With DFT (r2SCAN), we obtain for O in dilute solid solution in CsC₂As [Cmcm, no. 63] a solution energy of O on the C site of 3.33 eV, an enthalpy of solution of O substituting for C at the solubility limit of 6.67 eV and a relaxation volume of O on the C site of -1.5 Å3.

Calculations on a dilute O solute in YScC [F-43m] with DFT (r2SCAN) yield a solution energy of O on the C site of -6.12 eV, an enthalpy of solution of O substituting for C at the solubility limit of 0.73 eV and a relaxation volume of O on the C site of -8.9 Å3.

Calculations on a dilute O solute in Hf3SiC2 [P63/mmc] with DFT (r2SCAN) yield a solution energy of O on the C site of -4.18 eV, an enthalpy of solution of O substituting for C at the solubility limit of 1.44 eV and a relaxation volume of O on the C site of -4.2 Å3.

With DFT (r2SCAN), we obtain for O in dilute solid solution in Tc₃C₂ [Cmcm, no. 63] a solution energy of O on the C site of -1.63 eV, an enthalpy of solution of O substituting for C at the solubility limit of 0.81 eV and a relaxation volume of O on the C site of 1.8 Å3.

Calculations on a dilute O solute in Hf4ZrC4 [I4/m] with DFT (r2SCAN) yield a solution energy of O on the C site of -5.77 eV, an enthalpy of solution of O substituting for C at the solubility limit of 0.15 eV and a relaxation volume of O on the C site of -2.3 Å3.

Calculations on O in dilute solid solution in Sc₄NbC₄ [C2/m, no. 12] with DFT (r2SCAN) yield a solution energy of O on the C site of -7.11 eV, an enthalpy of solution of O substituting for C at the solubility limit of -0.35 eV and a relaxation volume of O on the C site of -4.0 Å3.

With DFT (r2SCAN), we obtain for a dilute O solute in Sc3TiC2 [P-4m2] a solution energy of O on the C site of -7.04 eV, an enthalpy of solution of O substituting for C at the solubility limit of -0.19 eV and a relaxation volume of O on the C site of -6.1 Å3.

With DFT (r2SCAN), we obtain for O in dilute solid solution in ZrTa₂C₂ [Immm, no. 71] a solution energy of O on the C site of -3.35 eV, an enthalpy of solution of O substituting for C at the solubility limit of 2.44 eV and a relaxation volume of O on the C site of -2.4 Å3.